delafossite LaCuO2 (space group R-3m) / r²SCAN+U+rVV10 / shear modulus G: 26.2 GPa / Young's modulus E: 72.9 GPa
Fe3Sb2 (space group P2_1/m, No. 11) / r²SCAN+rVV10 / calculated density: 8.06 g/cm³ / energy relative to competing phases: 57 meV/atom / cohesive energy: 4.02 eV/atom / N(EF): 0.53 per eV per atom
FeNi7 (111) surface (space group Fm-3m, No. 225) / DFT-r2SCAN / surface energy γ: 2.17 J/m²
NbCo3P2 (space group P2_1/m, No. 11) / r²SCAN+rVV10 / formation energy from the elements: -0.65 eV/atom
Zr4TaWTc4C5 (space group P4mm, No. 99) / DFT-r2SCAN / B0: 266 GPa
PbNiO3 (space group R3c), (0001) surface / DFT-r2SCAN / surface energy γ: 0.84 J/m²
BaMnTaO5 (space group C2/m, No. 12) / r²SCAN+U / maximum on-site magnetic moment: 3.27 Bohr magnetons / volume magnetization μ0M: 0.00 T / energetic preference for ferromagnetism over the lowest-lying alternative ordering: -14 meV per magnetic atom
Nb2Rh2B3 (space group C2/m, No. 12) / DFT-r2SCAN / magnetic moment: 0.00 μB/atom
NbCuAu3As3 (space group P3, No. 143) / r²SCAN+rVV10 / calculated density: 10.99 g/cm³ / energy relative to competing phases: 261 meV/atom / cohesive energy: 3.94 eV/atom / N(EF): 0.35 per eV per atom
Mn2Co4Ga (space group P6_3/mmc, No. 194) / DFT-r2SCAN / volume: 12.1 A^3/atom
MnCoP2 (space group Pmn2_1, No. 31) / DFT-r2SCAN / volume: 11.7 A^3/atom
LiCo11O12 (space group C2/m) / r²SCAN+U / volume: 9.5 A^3/atom
HfNbSi2 (space group Pmma, No. 51) / DFT-r2SCAN / formation energy from the elements: -0.72 eV/atom
K4CaAl2H12 (space group R-3m, No. 166) / DFT-r2SCAN (remark: the crystal is unstable) / H2 release energy: 0.68 eV per molecule
AgCd2(PO4)2 (space group I4cm, No. 108) / DFT-r2SCAN / shear modulus G: 12 GPa / Young's modulus E: 34 GPa
Ge2Si (space group P-1, No. 2) / DFT-r2SCAN / volume: 21.8 A^3/atom
ScIn5O4 (space group P-3m1, No. 164) / DFT-r2SCAN / calculated density: 6.39 g/cm³ / energy relative to competing phases: 50 meV/atom / cohesive energy: 4.43 eV/atom / N(EF): 0.16 per eV per atom
GeRuO3 (space group Cmc2_1, No. 36) / DFT-r2SCAN / maximum on-site magnetic moment: 0.91 Bohr magnetons / volume magnetization μ0M: 0.10 T / Fermi-level spin polarization magnitude: 67 % / energetic preference for ferromagnetism over the lowest-lying alternative ordering: 4 meV per magnetic atom
MgZrTe3 (space group P2_1/m, No. 11) / r²SCAN+rVV10 / volume: 29.3 A^3/atom
ZnFeInO4 (space group Cm, No. 8) / r²SCAN+U (remark: the magnetic order is undecided) / magnetic moment: 0.24 μB/atom
K2BaBi3MnFe5O15 (space group P-1) / DFT-r2SCAN / maximum on-site magnetic moment: 3.64 Bohr magnetons / volume magnetization μ0M: 0.00 T / energetic preference for ferromagnetism over the lowest-lying alternative ordering: -333 meV per magnetic atom
Cs9(CN)2I7 (space group P-3, No. 147) / DFT-r2SCAN / volume: 42.4 A^3/atom
CrFeB2 (space group Pmc21) / DFT-PBEsol / shear modulus G: 182 GPa / Young's modulus E: 454 GPa
Li4Mn(PO4)P (space group P-42_1m, No. 113) / DFT-HSE06 / formation energy from the elements: -2.00 eV/atom